Calculated properties

CuFe5O8 (space group F-43m), at 600 K; r2SCAN+U; frequency below which heat is carried in 100 nm grains (50%) 70 cm-1; frequency below which heat is carried in 100 nm grains (90%) 262 cm-1